First-principles data

We ran M06-SX on VPt4S3Se7 in P3m1 and found that its calculated band-gap energy is 0.00 eV.
As measured, unstrained NbO (NaCl type, Pm-3m) has a band gap of 0 eV (a metal, no gap). When NbO in Pm3̄m, no. 221 ([001], [110] shear strain component = +2.25%) is calculated with OFR2, the calculated band-gap energy is 0.00 eV.
When Zn3SnPb2As3Sb3 in Cm is calculated with HSE, the calculated band-gap energy is 0.00 eV.
When ordered Zr₀.₅Hf₀.₅SeTe in P2/m, no. 10 (uniaxial ε_[100] = +3%, ε_⊥ = 0) is calculated with rev-vdW-DF2, the calculated band-gap energy is 0.00 eV.
We ran M06-SX on ordered Mg₀.₂₅Cd₀.₂₅Hg₀.₅Se in P3m1, no. 156 (P3m1-type order, 20% pairs of dissimilar atoms) and found that its calculated band-gap energy is 0.91 eV.
We ran AM05 on Ge₂Ni₄Si₂Ti₃ in Immm, no. 71 ((001)-plane biaxial strain: +2%) and found that its calculated band-gap energy is 0.00 eV.
When ordered RbTe₀.₅Se₀.₅S₂ in P1, no. 1 (uniaxial ε_[001] = +2.4%, ε_⊥ = 0) is calculated with r2SCAN+D3(BJ)-ATM, the calculated band-gap energy is 1.41 eV.
When Cu₃MoS₄ in P4̄2m, no. 111 is calculated with HSE, the calculated band-gap energy is 0.00 eV.
When TiV2AlC2 in P63/mmc is calculated with HSE, the calculated band-gap energy is 0.00 eV.
We ran r²SCAN on MnB4 in Pnnm (+1.5% uniaxial strain along [100]) and found that its calculated band-gap energy is 0.00 eV.
When Al₂N₄SnZn in Pm, no. 6 is calculated with HSEsol, the calculated band-gap energy is 2.05 eV.
We ran HSE06+D3 on C₂₆H₁₂F₂N₂O₄ in P2₁/c, no. 14 and found that its calculated band-gap energy is 2.49 eV.